Computed values

At the rev-vdW-DF2//r2SCAN+rVV10 level, the reaction N-H* + HfCl4 → N-HfCl3* + HCl on (101) face of α-cristobalite (SiO2) bearing 4.9 NH2 groups per square nanometer (simulation cell cross-section 1.63 nm²) (remark: r2SCAN+rVV10 missed its lab check on barriers; the slab has a lower form; the surface is metastable, as it has a lower form) shows an activation barrier (from the adsorbed state) of 1.14 eV and a transition-state energy (relative to the separated reactants) of -0.29 eV. According to r2SCAN+rVV10, the reaction SiH2Br2(g) → SiH2Br* + Br* (dissociative adsorption) at the two atoms of one dimer (bare Si and bare Si) on otherwise Cl-terminated Si(001)-(2×1) (slab area 2.36 nm² per cell) (remark: this method missed its lab check on barriers) has an activation barrier (from the adsorbed state) of 0.10 eV, a transition-state energy (relative to the separated reactants) of -0.68 eV and a reverse barrier of 1.74 eV.